crystal & method & result \\
\hline
diamond NV⁻ center under an applied strain of (+2, +2, −1)% & PBE spin-spin tensor & longitudinal zero-field splitting 2647 MHz; rhombic zero-field splitting 0.837 MHz \\
singly positively charged ClV defect in cubic SiC with Sn on a side site and Ge on a back site at a strain of (+0.3%, +2%, −2%) & PBE (216 sites) & longitudinal zero-field splitting 859.3 MHz; Fermi contact hyperfine coupling a of ¹³C at C1 80.0 MHz; b(¹³C) at C1 19.9 MHz \\